Simulation summary

Task: estimate the PBEsol result for Ag at the Ni position (Ag_{Ni}) (site 1 of 2) in Pd5Ni3 (P4/mmm) (8.33% Ag).
Answer: density of states within about 0.4 eV of the Fermi energy 1.448 states/eV per atom, spin polarization around the Fermi energy -48.53 %, total magnetic moment per cell 14.09 μ_B and max. atomic spin moment ms 0.862 μ_B

Task: estimate the revTPSS result for Nb3WMo4 (P4/mmm).
Answer: density of states within about 0.4 eV of the Fermi energy 0.580 states/eV per atom

Q: What does mBEEF give for the (010) Pd5Au surface (C2/m) (16.6 Å film) (remark: doubtful: it includes the strain energy of another functional's geometry)?
A: The surface formation energy is 1.5 J/m².

Task: estimate the HSE06 result for a neutral O vacancy (V_{O}) (site 2 of 5) in CdZn7O8 (Pmm2) (32-atom cell, from the pure elements) (remark: doubtful: it includes the strain energy of another functional's geometry).
Answer: formation energy E_f 4.1 eV

Q: What does r²SCAN+rVV10 give for Re substituting for Mn (site 2 of 3) in TaMn5Al4 (P4/mmm) (1 in 20)?
A: The density of states within about 0.4 eV of the Fermi energy is 0.602 states/eV per atom, the spin polarization around the Fermi energy is -24.67 %, the total magnetic moment per cell is 50.95 μ_B and the max. atomic spin moment ms is 3.348 μ_B.

Q: What does r²SCAN+D3(BJ) give for a sheet of HfSbSe4 (C2/m) (1 layer)?
A: The mean nearest-neighbour distance is 2.691 angstrom, the vertical height h between the lowest and highest atoms is 3.172 angstrom, the unit-cell parameter a is 3.785 angstrom and the unit-cell parameter b is 6.754 angstrom.

Task: estimate the r2SCAN result for Sn at the In position (Sn_{In}) in Pt3In (C2/m) (1 in 8).
Answer: unit-cell parameter a 5.781 angstrom, unit-cell parameter b 5.783 angstrom, c-axis lattice parameter 8.304 angstrom, mean dopant–neighbour distance over the 12 closest atoms 2.842 angstrom and ΔV_atom/V_atom 0.081 %

Q: What does TASK give for a neutral Al vacancy (Vac_{Al}) in V6AlSn (Pm-3) (32-atom cell)?
A: The density of states within about 0.4 eV of the Fermi energy is 1.135 states/eV per atom.

Task: estimate the MACE-MPA-0 (machine-learned potential) result for Fe3Co2Pt4Ni (Pmm2).
Answer: Hill shear modulus 88.02 GPa, polycrystalline Young's modulus (Hill) 231.3 GPa, Voigt-Reuss-Hill Poisson ratio ν_VRH 0.314, polycrystalline longitudinal sound velocity 4.828 km/s, S-wave velocity of the polycrystalline material 2.514 km/s and Debye characteristic temperature from elastic data 352.5 K

Q: What does optB88-vdW give for a neutral Hf vacancy in Hf3Zr3NiBi2 (P31m) (27-atom cell)?
A: The density of states within about 0.4 eV of the Fermi energy is 0.846 states/eV per atom.

Q: What does r²SCAN+SOC give for C at the N position (C_{N}) (next to 4 In) in In4AlN3P2 (R3m) (16.7% C)?
A: The density of states within about 0.4 eV of the Fermi energy is 0.134 states/eV per atom.

Task: estimate the r²SCAN+SOC result for the (010) Ge5Si3C2 surface (Imm2) (7.3 Å film).
Answer: calculated electronic band gap 0.0 eV